Calculations on MgZrTeO₆ (No. 163) with r2SCAN shifted to the HSE06 gap yield a n(E ⊥ c) at 589 nm of 1.99 and a refractive index at 589 nm for light polarized along c of 1.85.
When BaWO4 (tetragonal, I41/a) is measured, the refractive index is 1.8426 (single crystal, at 589 nm, in the basal plane, 298 K) and the refractive index is 1.8405 (single crystal, at 589 nm, along c, 298 K). With r2SCAN shifted to the HSE06 gap, we obtain for BaWO₄ (No. 63) a refractive index n along [100] at λ = 589 nm of 2.23, an index of refraction for b-polarized light (589 nm) of 2.25 and a refractive index at 589 nm for light polarized along c of 2.36.